According to rev-vdW-DF2, inward hopping of H at the Ru (10-11) facet (10.6 at./nm² of adsorbed H (7 per simulation cell), surface-to-subsurface migration of the weakest-bound atom between its most stable sites, final depth up to 2.15 Å, others as surface spectators) (remark: not checked against measurements; the saddle leads to a state with another adatom moved) has an overall barrier (without zero-point energy) of 1.28 eV, a zero-point correction to the barrier of 0.06 eV and a rate prefactor (300 °C) of 8e+12 s⁻¹. At the rev-vdW-DF2//r2SCAN+rVV10 level, the etch step *Ti + *OH + HBr(g) → *Ti-Br + H2O(g) (HBr turning OH into H2O; once the site has reacted with 1 HBr) on clean TiO2 anatase (101) (1.16 nm² supercell) (remark: not checked against measurements; a higher saddle may lie on the way; includes a rearrangement after desorption; the barrier may be largely the molecule's release from another site) shows an overall barrier (largest rise from any state to a later one, desorption included) of 0.72 eV. According to rev-vdW-DF2, inward hopping of H at the Ti (0001) facet (1.9 hydrogen atoms nm⁻², surface to subsurface (depth ≤ 2.15 Å), most stable site in each region) (remark: this method missed its lab check; magnetic, but relaxed without spin) has an overall barrier (without zero-point energy) of 0.98 eV, a zero-point correction to the barrier of -0.02 eV and a rate prefactor (300 °C) of 1e+13 s⁻¹. At the HSE06-D3(BJ)//r2SCAN+rVV10 with a ωB97M-V cluster correction level, the etch step (*O)2Si(OH)2 + H2O(g) + H2O(g) → (*O)Si(OH)3 + *OH + H2O(g) (H2O breaking the Si-O back bond, with a second H2O as the proton's relay; once the site has reacted with 1 H2O) on non-crystalline SiO2 with free OH at an areal density of 1.4 nm⁻² (initial d(Si-O) = 1.61, 1.62, 1.63, 1.63 Å at the reacting Si, 1.63 Å bond broken, cell area 1.45 nm²) (remark: r2SCAN+rVV10 missed its lab check on barriers; a better way to the gas may need less; one patch of a glass that a learned potential made; one site of one small amorphous model; the barrier may be largely the molecule's release from another site; the surface is metastable, as it has a lower form) shows an overall barrier (largest rise from any state to a later one, desorption included) of 1.07 eV. According to rev-vdW-DF2, O diffusion from a deeper to a shallower site at Si/Ti-terminated Ti5Si3(0001) (2.1 × 10¹⁴ O atoms/cm², migration from the most favorable site 2.15–4.3 Å deep to the most favorable one no deeper than 2.15 Å) (remark: not checked against measurements) has an overall barrier (without zero-point energy) of 2.68 eV, a zero-point correction to the barrier of -0.01 eV and a rate prefactor (300 °C) of 5.6e+12 s⁻¹. At the r2SCAN+rVV10 on rescaled rev-vdW-DF2 geometries level, inward hopping of H at the Mo (100) facet (15.1 at./nm² of adsorbed H (12 per simulation cell), surface-to-subsurface migration of the weakest-bound atom between its most stable sites, final depth up to 2.15 Å, others as surface spectators) (remark: not checked against measurements) shows an overall barrier (without zero-point energy) of 1.17 eV. At the RPBE//r2SCAN+rVV10 level, the reaction O-H* + O-SiMe2(NMe2)* → (O)2SiMe2* + HNMe2 (later ligand exchange; following O-H* + SiMe2(NMe2)2 → O-SiMe2(NMe2)* + HNMe2; the grafted Si is bonded to one O of the surface) on amorphous InGaZnO4 with 6.9 OH/nm² (surface cell area 1.16 nm²) (remark: r2SCAN+rVV10 missed its lab check on barriers; a higher saddle may lie on the way; may be largely strain; one patch of a glass that a learned potential made; other bonds change too; the path ends above the lowest product, and the step's own rise may be far lower; the saddle covers only part of the step) shows an overall barrier (largest rise from any state to a later one, desorption included) of 1.48 eV. At the ωB97M-V//r2SCAN+rVV10 level, the ligand transfer F* + SiHCl(CH3)2 → H* + SiFCl(CH3)2, which hands H to a top Zr atom (originally bonded to 5 F and 3 O) on fluorinated (-111) facet of m-ZrO2 carrying 18.0 F per square nanometre (surface unit cell of 1.33 nm²) (remark: r2SCAN+rVV10 missed its lab check on barriers; the product has a lower form; the starting site has a lower form; the surface is metastable, as it has a lower form) shows an overall barrier (largest rise from any state to a later one, desorption included) of 1.37 eV. According to BEEF-vdW on rescaled rev-vdW-DF2 geometries, outward diffusion of nitrogen at the Al-terminated γ-TiAl(110) surface (indices of the four-atom cell, the most weakly bound atom of an adsorbed layer of 4.4 N atoms/nm² (3 per cell), with the others left on the surface, from its most stable site up to 2.15 Å deep to that on the surface) (remark: not checked against measurements; the shallow and deep sites lie at nearly one depth) has an overall barrier (without zero-point energy) of 1.68 eV. At the rev-vdW-DF2//r2SCAN+rVV10 level, the etch step *TaOCl + *Cl → TaOCl2(g) (the Ta is an adatom, and takes Cl from the terrace) on Ta(110) with 4.9×10¹⁴ cm⁻² Cl adsorbed on the terrace (surface unit cell of 1.23 nm²) (remark: not checked against measurements; the open-shell product is less sure) shows an overall barrier (largest rise from any state to a later one, desorption included) of 4.78 eV. At the ωB97M-V//r2SCAN+rVV10 level, the etch step *Hf + *OH + HF(g) + HF(g) → *Hf-F + HF(g) + H2O(g) (HF turning OH into H2O, with a second HF as the proton's relay) on hydroxylated m-HfO2(-111) with 2.3 terminal and 2.3 bridging OH/nm² (surface unit cell of 1.31 nm²) (remark: not checked against measurements; a better way to the gas may need less; no saddle was found) shows an overall barrier (largest rise from any state to a later one, desorption included) of 2.40 eV. At the rev-vdW-DF2 level, F in-diffusion at the Si/Ti-terminated C54-TiSi2(131) surface (axes a < b < c, the most weakly bound atom of an adsorbed layer of 9.5 F atoms/nm² (7 per cell), with the others left on the surface, from its most stable site on the surface to that up to 2.15 Å deep) (remark: not checked against measurements; metastable, as a structure with a displaced host atom lies lower; the saddle leads to a state with another adatom moved) shows an overall barrier (without zero-point energy) of 3.15 eV. According to r2SCAN+rVV10, the etch step *Ru + *OH + HBr(g) → *Ru-Br + H2O(g) (HBr turning OH into H2O; once the site has reacted with 1 HBr) on RuO2 (110) surface, no adsorbates (surface unit cell of 1.18 nm²) (remark: not checked against measurements; a better way to the gas may need less; no saddle was found; r2SCAN+rVV10's magnetism here may be an artefact) has an overall barrier (largest rise from any state to a later one, desorption included) of 2.42 eV. According to rev-vdW-DF2//r2SCAN+rVV10, the ligand transfer F* + Al(CH3)3 → CH3* + AlF(CH3)2, which hands CH3 to a top Hf atom (originally bonded to 6 F; already with 1 CH3 in place of as many F) on HfF4(100) surface (surface unit cell of 1.52 nm²) (remark: r2SCAN+rVV10 missed its lab check on barriers; a higher saddle may lie on the way; a lower path may exist; a more strongly bound state lies off this path; the product has a lower form; the saddle may be that of another motion) has an overall barrier (largest rise from any state to a later one, desorption included) of 1.86 eV. According to ωB97M-V//r2SCAN+rVV10, the ligand transfer F* + GaCl3 → Cl* + GaFCl2, which hands Cl to a top In atom (originally bonded to 6 F) on InF3(01-12) (1.17 nm² cell) (remark: r2SCAN+rVV10 missed its lab check on barriers; a higher saddle may lie on the way; a more strongly bound state lies off this path) has an overall barrier (largest rise from any state to a later one, desorption included) of 1.75 eV. At the RPBE//r2SCAN+rVV10 level, the reaction GeH3* + H* → GeH2* + H2(g) (elimination from an adsorbed fragment; the group's H leaves with the other site's H) at the two atoms of one dimer (Ge-GeH3 and Ge-H) on Si(001)-(2×1):H surface, apart from the reacting sites (surface cell area 2.36 nm²) (remark: not checked against measurements; the path ends above the lowest product, and the step's own rise may be far lower; the path's product lies well above the lowest) shows an overall barrier (largest rise from any state to a later one, desorption included) of 1.84 eV. At the BEEF-vdW on rescaled rev-vdW-DF2 geometries level, inward diffusion of H at the stepped Rh(211) surface (the most weakly bound atom of an adsorbed layer of 15.5 H atoms/nm² (11 per cell), with the others left on the surface, from its most stable site on the surface to that up to 2.15 Å deep) (remark: not checked against measurements) shows an overall barrier (without zero-point energy) of 0.64 eV. At the rev-vdW-DF2//r2SCAN+rVV10 level, the etch step (*Si)2(*SiI)SiI → the surface without it + SiI2(g) (SiI2 leaving, with its neighbour's I) on I-terminated Si(100)-(2×1), one I per dimer atom (surface unit cell of 1.18 nm²) (remark: r2SCAN+rVV10 missed its lab check on barriers; a ligand bridges two atoms, which the equation doesn't show; for the first to leave a perfect terrace; includes the strain of a crowded layer; the saddle may be that of another motion) shows an overall barrier (largest rise from any state to a later one, desorption included) of 4.38 eV. According to r2SCAN+rVV10 on rescaled rev-vdW-DF2 geometries, outward diffusion of C at the Si-terminated ZrSi2(021) surface (axes c < a < b, 1.6 C atoms/nm², from its most stable site up to 2.58 Å deep to that on the surface) (remark: not checked against measurements; a host atom moved far off its site) has an overall barrier (without zero-point energy) of 1.11 eV. According to BEEF-vdW on rescaled rev-vdW-DF2 geometries, outward migration of atomic boron at the aluminum-terminated (100) surface of NiAl (1.5 × 10¹⁴ B atoms/cm², migration from the most favorable site 2.15–4.3 Å deep to the most favorable one no deeper than 2.15 Å) (remark: not checked against measurements; run without spin, though it may be magnetic; a lower route may have been missed) has an overall barrier (without zero-point energy) of 0.23 eV. According to rev-vdW-DF2, inward hopping of F at the W (100) facet (F areal density 1.2 nm⁻², from the energetically preferred site in the top 2.15 Å to that 2.15–4.3 Å below the surface) (remark: not checked against measurements) has an overall barrier (without zero-point energy) of 0.87 eV, a zero-point correction to the barrier of 0.03 eV and a rate prefactor (300 °C) of 9.7e+11 s⁻¹. According to HSE06-D3(BJ)//r2SCAN+rVV10, the ligand transfer F* + TiCl4 → Cl* + TiFCl3, which hands Cl to a top Ga atom (originally bonded to 6 F) on GaF3(01-12) at its sixfold site (2.01 nm² cell) (remark: r2SCAN+rVV10 missed its lab check on barriers; a higher saddle may lie on the way; a more strongly bound state lies off this path; the saddle covers only part of the step; the saddle may be that of another motion) has an overall barrier (largest rise from any state to a later one, desorption included) of 1.20 eV. At the r2SCAN+rVV10 level, the ligand transfer F* + BCl3 → Cl* + BFCl2, which hands Cl to a top Al atom (originally bonded to 2 O and 2 F) on surface-fluorinated α-Al2O3(0001), 10.2 F nm⁻² (surface unit cell of 1.37 nm²) (remark: this method missed its lab check on barriers; a lower path may exist; a more strongly bound state lies off this path; the starting site has a lower form) shows an overall barrier (largest rise from any state to a later one, desorption included) of 0.36 eV. According to RPBE on rescaled rev-vdW-DF2 geometries, O diffusion from a deeper to a shallower site at Ni/Si-terminated NiSi(010) (lattice setting b < a < c, most weakly held atom of the O overlayer at 10.4 × 10¹⁴ atoms/cm² (6 per cell), the remaining atoms left on the surface, initial state the most stable site at depth 2.15–4.3 Å, final state the most stable site at depth ≤ 2.15 Å) (remark: not checked against measurements) has an overall barrier (without zero-point energy) of 0.28 eV.